Computed values

| formula | system | functional | remark | initial-state O 1s core-level binding energy shift relative to the O average in the defect-free film [eV] | initial-state O 1s core-level binding energy shift relative to the same atom in the defect-free structure [eV] |
|---|---|---|---|---|---|
| non-crystalline InGaZnO4 | O atom (bonded to 1 In, 1 Ga and 1 Zn; 3.76 Å from the defect) at interstitial H (charge -1; as a hydroxyl; nearest metals Zn at 2.5 Å, Ga at 2.7 Å, Zn at 2.7 Å, In at 2.8 Å and Zn at 2.8 Å) | DFT (r2SCAN) | not checked against measurements; a learned potential made the glass; metals trap two of the electrons, and in HSE06 such forms are almost never as stable as charge +1; includes a lasting rearrangement of the glass; without the cell's charged background, about 0.2 eV higher per unit of positive charge; with the core hole its sign may differ | 0.06 | 0.12 |